Simulation summary

When F substituting for O (site 2 of 3) in EuAl3B4O12 (R32) (1 in 24) is calculated with DFT-PBEsol, the average DOS within approximately ±0.4 eV of the Fermi level is 0.436 states/eV per atom, the spin polarisation of the electronic states near the Fermi level is 100 %, the net spin magnetization integrated over the cell is 13 Bohr magnetons and the largest local spin magnetic moment μ_spin is 6.363 Bohr magnetons.
When a neutral Ge-on-Ni antisite (Ge_Ni) in Ni3Ge (#194) (calculated in a cell of 24 atoms) is calculated with r²SCAN+rVV10, the average DOS within approximately ±0.4 eV of the Fermi level is 0.618 states/eV per atom.
When Mn4BeSn7 (#44) (pair in the far arrangement) is calculated with SOGGA, the average DOS within approximately ±0.4 eV of the Fermi level is 0.581 states/eV per atom, the spin polarisation of the electronic states near the Fermi level is -23.43 % and the largest local spin magnetic moment μ_spin is 2.287 Bohr magnetons.
When CaTcF6 (#225) is calculated with DFT (r2SCAN) (remark: doubtful: the average over energy may be far from the value at the Fermi level itself, and can even change the other way), the average DOS within approximately ±0.4 eV of the Fermi level is 1.033 states/eV per atom.
When ScNi6Si6 (#191) is calculated with DFT-PBEsol, the average DOS within approximately ±0.4 eV of the Fermi level is 0.501 states/eV per atom, the modulus of rigidity (Hill average) is 95.38 GPa, the Hill Young's modulus E_H is 244.9 GPa, the stiffness matrix element C11 is 281.9 GPa, the stiffness matrix element C12 is 129.4 GPa and the stiffness matrix element C13 is 112.9 GPa.
When a neutral Mg-site vacancy (V_Mg) (site 1 of 3) in Mg5Y3 (#65) (calculated in a cell of 32 atoms) is calculated with hybrid DFT (HSE06), the average DOS within approximately ±0.4 eV of the Fermi level is 0.687 states/eV per atom.
We ran hybrid DFT (HSE06) on Fe3PtPd3Ni5 (#6) and found that its average DOS within approximately ±0.4 eV of the Fermi level is 0.282 states/eV per atom, its spin polarisation of the electronic states near the Fermi level is -33.27 % and its largest local spin magnetic moment μ_spin is 3.657 Bohr magnetons.
We ran DFT (r2SCAN) on an Ir atom occupying a Co lattice site (Ir_Co) in B2 CoFe (#221) (1-in-16 replacement) and found that its average DOS within approximately ±0.4 eV of the Fermi level is 0.468 states/eV per atom, its spin polarisation of the electronic states near the Fermi level is -43.69 %, its net spin magnetization integrated over the cell is 76.51 Bohr magnetons and its largest local spin magnetic moment μ_spin is 3.124 Bohr magnetons.
We ran mBEEF on a Mn atom occupying a Co lattice site (Mn_Co) in Co2HfSi2 (#139) (1-in-10 replacement) and found that its average DOS within approximately ±0.4 eV of the Fermi level is 0.466 states/eV per atom.
We ran rev-vdW-DF2 on In substituting for Ga (9-fold site) in Nb5Ga4 (P63/mcm) (1 in 16) and found that its average DOS within approximately ±0.4 eV of the Fermi level is 0.500 states/eV per atom.
We ran DFT (LDA) on BaNi3Zn2 (#191) and found that its average DOS within approximately ±0.4 eV of the Fermi level is 0.502 states/eV per atom.
When an Au atom occupying a Cu lattice site (Au_Cu) in Pd2CuAs (#225) (1-in-8 replacement) is calculated with DFT-PBEsol, the average DOS within approximately ±0.4 eV of the Fermi level is 0.424 states/eV per atom.
We ran DFT-PBEsol on a Zr atom occupying a Ti lattice site (Zr_Ti) in Heusler TiCu2Al (1-in-8 replacement) and found that its average DOS within approximately ±0.4 eV of the Fermi level is 0.449 states/eV per atom.
We ran rVV10 on an Al atom occupying a Pt lattice site (Al_Pt) in NbSnPtS6 (#156) (1-in-4 replacement) and found that its average DOS within approximately ±0.4 eV of the Fermi level is 0.451 states/eV per atom.
When a Nb atom occupying a Sc lattice site (Nb_Sc) in Sc2PdCu2 (#127) (1-in-12 replacement) is calculated with DFT (r2SCAN), the average DOS within approximately ±0.4 eV of the Fermi level is 0.731 states/eV per atom.
We ran HSE12 on a Ru atom occupying a Co lattice site (Ru_Co) (site 2 of 2) in Hf3Zr3Co4Si6 (#38) (1-in-12 replacement) and found that its average DOS within approximately ±0.4 eV of the Fermi level is 0.422 states/eV per atom.